Task: estimate the HSE result for Rb₃Cu₂NiF₉ (rubidium copper nickel fluoride) [P3̄m1].
Answer: sizes of the largest moments within atomic spheres (Ni) 1.75 μB and sizes of the largest moments within atomic spheres (Cu) 0.85 μB